Simulation summary

With HSE06+D3(BJ), we obtain for TiSn4S4Se6 in P3m1, no. 156 a calculated smallest direct gap of 1.090 eV and a median photon energy of the optical transitions of 5.019 eV.

With MACE-MPA-0 (machine-learned potential), we obtain for CrRh3 in Pm-3m, no. 221 (biaxial ε∥ = +2%, (001) plane) a strain energy per atom of 14.62 meV atom⁻¹ and a direction-averaged in-plane stress σip (positive for tension) of 8.007 GPa.

Calculations on InGa2AuP4 in P-42m, no. 111 with HSE06 yield a calculated electronic band gap of 0.00 eV.

With r²SCAN, we obtain for Co6Ag in C2/m, no. 12 a net magnetization of 1.58 Bohr magnetons per atom.

Calculations on YTaO4 in P21 with PBEsol yield a unit-cell edge length a of 5.134 angstrom, a b-axis lattice constant of 5.180 angstrom, a lattice parameter c of 5.338 angstrom, a mass per unit volume of 7.880 g/cm^3, a mean distance to the closest neighbouring atom of 2.036 angstrom and a lattice parameter β (conventional cell) of 97.61 deg. In the lab, YTaO4 (phase not stated) shows a density of 7.5 g/cm³ (Nb-activated phosphor).

With PBEsol, we obtain for ScNi2TaO6 in R3, no. 146 an enthalpy of formation of -2.18 eV atom⁻¹.

With r²SCAN, we obtain for Be8CoIrAl2 in P-4m2, no. 115 (at 6 gigapascals) a calculated smallest direct gap of 0.696 eV.

With PBEsol, we obtain for TiVMo2N2 in Amm2, no. 38 (remark: without LO-TO splitting) a maximum zone-center phonon frequency (no LO-TO splitting) of 720 1/cm.

Calculations on HfTaMo2Ge2 in P4mm, no. 99 with r²SCAN yield an enthalpy of formation of -0.32 eV atom⁻¹.

Calculations on BNH5F in Cmc21 with HSE06+BSE yield a median photon energy of the optical transitions of 10.03 eV.

With PET-OMat-S+D3(BJ) (machine-learned potential), we obtain for Sn6Ge5Si5 in P3m1 a frequency of the lowest Γ-point optical mode (negative values denote imaginary frequencies) of 25.62 1/cm.

With HSE06, we obtain for GeSi6C7 in Imm2 a calculated smallest direct gap of 2.174 eV.

Calculations on Ca2AsI in P3m1 (+3.38% shear strain between [0001] and [1-100]) with r²SCAN yield a calculated electronic band gap of 2.27 eV.

With r²SCAN, we obtain for Zn2In2GaGe in P1 (+1.6% biaxial strain in the (001) plane) an atomic volume of 20.3 Å^3/atom.

With r²SCAN, we obtain for AgCd2AlSe4 in Fmm2, no. 42 a unit-cell edge length a of 8.591 angstrom, a b-axis lattice constant of 8.591 angstrom, a lattice parameter c of 11.57 angstrom, a mass per unit volume of 5.252 g/cm^3 and a mean distance to the closest neighbouring atom of 2.495 angstrom.

Calculations on HfGeSn2Se8 in P-1, no. 2 with r2SCAN+D3(BJ) yield a mass per unit volume of 6.044 g/cm^3, a mean distance to the closest neighbouring atom of 2.632 angstrom, a unit-cell edge length a of 6.626 angstrom, a b-axis lattice constant of 7.515 angstrom, a lattice parameter c of 7.517 angstrom and an average of the 6 shortest interatomic distances from the Ge site of 2.597 angstrom.

With LDA, we obtain for TiW2NiSi4 in Pm, no. 6 (uniaxial strain ε = +2.4% along [010]) a calculated electronic band gap of 0.00 eV.

With HSE06+D3(BJ), we obtain for AlSF in P-1 a calculated smallest direct gap of 5.147 eV.

With HSE12, we obtain for UPdSb2 in P4/nmm a calculated electronic band gap of 0.00 eV.

Calculations on Zr2TiVS8 in P-3m1, no. 164 (at 2 gigapascals) with rev-vdW-DF2 yield a calculated electronic band gap of 0.00 eV.

Calculations on BaSrZn2Cl8 in I-4, no. 82 with r²SCAN yield a mass per unit volume of 3.315 g/cm^3, a mean distance to the closest neighbouring atom of 2.413 angstrom, a unit-cell edge length a of 6.587 angstrom, a lattice parameter c of 14.76 angstrom and an average of the 8 shortest interatomic distances from the Ba site of 3.146 angstrom.

With r²SCAN, we obtain for Hg3S2Se in R3m a mass per unit volume of 7.581 g/cm^3, a mean distance to the closest neighbouring atom of 2.584 angstrom, a unit-cell edge length a of 4.250 angstrom, a lattice parameter c of 31.29 angstrom and an average of the 4 shortest interatomic distances from the Hg site of 2.605 angstrom.

With PBEsol, we obtain for Rh3Ni3Ru2Al8 in P4/mmm, no. 123 (biaxial ε∥ = -0.5%, (001) plane) a N(E) within ~0.4 eV of EF of 0.348 states/eV per atom, a strain energy per atom of 0.560 meV atom⁻¹ and a direction-averaged in-plane stress σip (positive for tension) of -1.625 GPa.

Calculations on Cd2Zn3S3Se2 in R-3m, no. 166 with r²SCAN yield a N(E) within ~0.2 eV of EF of 0.109 states/eV per atom.